DFT results

Formula & Space group & Case & Theory & Remark & Result & measured \\
\hline
trigonal VHf$_2$ & P-3m1 & (0001) biaxial strain, ε$_∥$ = +2%, ε$_⊥$ = 0 & DFT (r2SCAN) & - & mean density of states in a window of roughly ±0.2 eV centred on E$_F$ 0.902 states/eV per atom & - \\
β-nickel monoaluminide & - & at 3 gigapascals & DFT (r2SCAN) & - & mean density of states in a window of roughly ±0.2 eV centred on E$_F$ 0.400 states/eV per atom; average v$_F$ 7.163 10⁵ m/s & - \\
YTe3 & Cmcm & +1.5% shear strain between [010] and [001] & vdW-DF-C09 & - & mean density of states in a window of roughly ±0.2 eV centred on E$_F$ 0.240 states/eV per atom & - \\
Ge2Ga2Te5 & P-3m1 & -1.6% biaxial strain in the (0001) plane & rev-vdW-DF2 & doubtful & mean density of states in a window of roughly ±0.2 eV centred on E$_F$ 0.427 states/eV per atom; energy relative to the unstrained structure 3.737 meV atom⁻¹ & - \\
monoclinic TiHfGeSi$_3$ & C2 & - & DFT (LDA) & - & mean density of states in a window of roughly ±0.2 eV centred on E$_F$ 0.344 states/eV per atom & - \\
trigonal EuGeN$_2$ & P3m1 & with the lattice vectors of EuSnN$_2$ & DFT-PBE & doubtful & mean density of states in a window of roughly ±0.2 eV centred on E$_F$ 1.168 states/eV per atom; spin polarisation of the electronic states near the Fermi level 88.60 % & - \\
rhombohedral SbScSeTe$_2$ & R3m & - & PBE+D3(BJ) & doubtful & mean density of states in a window of roughly ±0.2 eV centred on E$_F$ 0.022 states/eV per atom & - \\
monoclinic FeNi & C2/m & [001] axis strained uniaxially by +0.8% & DFT-PBE & - & mean density of states in a window of roughly ±0.2 eV centred on E$_F$ 0.872 states/eV per atom; average v$_F$ 3.023 10⁵ m/s; spin polarisation of the electronic states near the Fermi level -63.13 %; maximum local spin moment 2.631 Bohr magnetons; energy relative to the unstrained structure 0.498 meV atom⁻¹; uniaxial normal stress (compression negative) 1.881 GPa & unstrained Fe0.5Ni0.5 (alloy, Fm-3m): ordered moment 2.6 μB (for Fe, neutron diffraction and magnetometry) \\
TiNbGe2 & Cmmm & at 10 GPa & DFT-PBE & - & mean density of states in a window of roughly ±0.2 eV centred on E$_F$ 0.500 states/eV per atom; average v$_F$ 4.308 10⁵ m/s & - \\
cubic ZnAu$_3$ & Pm-3m & - & DFT-PBE & - & mean density of states in a window of roughly ±0.2 eV centred on E$_F$ 0.325 states/eV per atom; average v$_F$ 10.02 10⁵ m/s & - \\
rhombohedral CoIrSi$_4$ & R-3m & - & DFT-PBEsol & - & mean density of states in a window of roughly ±0.2 eV centred on E$_F$ 0.340 states/eV per atom & - \\
Ba2TiTaO6 & P4/mmm & +1% biaxial strain in the (001) plane & DFT-PBEsol & - & mean density of states in a window of roughly ±0.2 eV centred on E$_F$ 0.219 states/eV per atom; energy relative to the unstrained structure 2.794 meV atom⁻¹; mean biaxial stress (tension positive) 3.734 GPa & - \\
NiPtGeSi & Pmn21 & on the lattice of IrPtGeSi & DFT-PBEsol & - & mean density of states in a window of roughly ±0.2 eV centred on E$_F$ 0.341 states/eV per atom & - \\
ScAg2 & I4/mmm & on the lattice of ScCu2 & revTPSS & - & mean density of states in a window of roughly ±0.2 eV centred on E$_F$ 0.321 states/eV per atom; average v$_F$ 5.710 10⁵ m/s & - \\
tetragonal Al$_2$Hf$_3$Ba$_3$ & P-4m2 & at 1.5 gigapascals & SCAN & - & mean density of states in a window of roughly ±0.2 eV centred on E$_F$ 1.120 states/eV per atom & - \\
orthorhombic Ga$_5$N$_2$Sb$_3$ & Imm2 & at 3 gigapascals & DFT-PBEsol & - & mean density of states in a window of roughly ±0.2 eV centred on E$_F$ 0.236 states/eV per atom & - \\
tetragonal Sn$_3$RhLa & I4mm & - & rev-vdW-DF2 & - & mean density of states in a window of roughly ±0.2 eV centred on E$_F$ 0.364 states/eV per atom & - \\
monoclinic Bi$_2$In$_2$Ni$_3$ & C2/m & - & DFT (r2SCAN) & - & mean density of states in a window of roughly ±0.2 eV centred on E$_F$ 0.494 states/eV per atom & - \\
MoReSe4 & Cm & -3.6% uniaxial strain along [100] & DFT (LDA) & - & mean density of states in a window of roughly ±0.2 eV centred on E$_F$ 0.447 states/eV per atom & - \\
monoclinic Ta$_3$ZrSi$_4$ & Pm & [001], [010] shear strain component = +5.4% & DFT-PBE & - & mean density of states in a window of roughly ±0.2 eV centred on E$_F$ 0.465 states/eV per atom & - \\
NbAs2 & I4/mmm & - & DFT-PBE & - & mean density of states in a window of roughly ±0.2 eV centred on E$_F$ 0.495 states/eV per atom; average v$_F$ 7.891 10⁵ m/s & - \\
tetragonal Zn$_2$Si & I4$_1$/amd & with the lattice vectors of Zn$_2$Ge & DFT-PBE & - & mean density of states in a window of roughly ±0.2 eV centred on E$_F$ 0.389 states/eV per atom & - \\
WSe3 & P4/nmm & - & DFT-PBE & - & mean density of states in a window of roughly ±0.2 eV centred on E$_F$ 0.325 states/eV per atom & - \\
FePt2Ni & P4/mmm & - & WC & - & mean density of states in a window of roughly ±0.2 eV centred on E$_F$ 0.851 states/eV per atom; average v$_F$ 3.465 10⁵ m/s; spin polarisation of the electronic states near the Fermi level -53.53 %; maximum local spin moment 3.136 Bohr magnetons & - \\
trigonal AgNi$_2$Co$_3$ & P-3m1 & with the lattice vectors of Co$_3$Ni$_2$Cu & rev-vdW-DF2 & - & mean density of states in a window of roughly ±0.2 eV centred on E$_F$ 1.072 states/eV per atom; spin polarisation of the electronic states near the Fermi level -70.00 %; maximum local spin moment 1.607 Bohr magnetons & - \\
rhombohedral NiCo$_3$Si$_4$ & R3 & - & RPBE & - & mean density of states in a window of roughly ±0.2 eV centred on E$_F$ 0.391 states/eV per atom & - \\
rhombohedral CoPtSi$_4$ & R-3m & - & DFT-PBEsol & - & mean density of states in a window of roughly ±0.2 eV centred on E$_F$ 0.196 states/eV per atom & - \\
hexagonal NbTaN$_2$ & P-6m2 & - & DFT (r2SCAN) & doubtful & mean density of states in a window of roughly ±0.2 eV centred on E$_F$ 0.048 states/eV per atom & - \\
BaSb2 & P21/m & +1.2% uniaxial strain along [001] & DFT-PBEsol & doubtful & mean density of states in a window of roughly ±0.2 eV centred on E$_F$ 0.148 states/eV per atom & - \\
cubic GaIrCu$_2$ & Fm-3m & with the lattice vectors of Cu$_2$CoGa & DFT-PBEsol & - & mean density of states in a window of roughly ±0.2 eV centred on E$_F$ 0.405 states/eV per atom; average v$_F$ 7.302 10⁵ m/s & - \\
NbTaCSi & R3m & at 10 GPa & DFT (r2SCAN) & - & mean density of states in a window of roughly ±0.2 eV centred on E$_F$ 0.620 states/eV per atom; average v$_F$ 5.199 10⁵ m/s & - \\
GeTiCSn & R3m & - & DFT-PBEsol & - & mean density of states in a window of roughly ±0.2 eV centred on E$_F$ 0.614 states/eV per atom; average v$_F$ 4.639 10⁵ m/s & - \\